Calculated properties

With DFT (r2SCAN), we obtain for RhSn₂ (space group I4/mcm, no. 140) (lattice fixed to that of CoSn₂) a bulk resistivity at room temperature of 10.4 micro-ohm cm.